At the r2SCAN+U+rVV10 level, rhombohedral MgNi$_3$F$_8$ [R$\bar{3}$m, no. 166] shows a hole mass (in the ab plane) of 6.6 m_e and a hole mass (along c) of 14 m_e. According to r2SCAN+rVV10, Rb2Tm2ZrS6 [C2/m] has a hole mass (along b) of 0.54 m_e, a hole mass (along a) of 0.55 m_e and a hole mass (normal to the ab plane) of 22 m_e. At the r²SCAN level, monoclinic SrBO$_2$(OH) [P2$_1$/c, no. 14] shows a hole mass (at 26° from [101]) of 1.4 m_e, a hole mass (along b) of 2.8 m_e and a hole mass (at 14° from [10−1]) of 46 m_e. At the r²SCAN level, monoclinic Y$_2$SCl$_4$ [C2/c, no. 15] shows a hole mass (along c) of 0.76 m_e, a hole mass (along b) of 21 m_e and a hole mass (normal to the bc plane) of 30 m_e. At the r2SCAN+rVV10 level, orthorhombic MgHg$_2$S$_3$ [Imm2, no. 44] shows a hole mass (along a) of 0.30 m_e, a hole mass (along c) of 1.1 m_e and a hole mass (along b) of 4.0 m_e. At the r2SCAN+rVV10 level, orthorhombic KBa$_2$P$_5$ [Cmc2$_1$, no. 36] shows a hole mass (along a) of 0.52 m_e, a hole mass (along b) of 0.55 m_e and a hole mass (along c) of 4.2 m_e. At the r2SCAN+rVV10 level, triclinic C$_9$H$_{10}$NO$_{12}$Pr [P$\bar{1}$, no. 2] shows a hole mass (at 7° from b) of 4.7 m_e and a hole mass (at 12° from a) of 38 m_e. According to r2SCAN+rVV10, triclinic C$_{38}$H$_{30}$N$_2$O$_2$ [P$\bar{1}$, no. 2] has a hole mass (at 14° from the normal to the ac plane) of 5.2 m_e, a hole mass (at 13° from [111]) of 8.4 m_e and a hole mass (at 32° from [11−1]) of 44 m_e.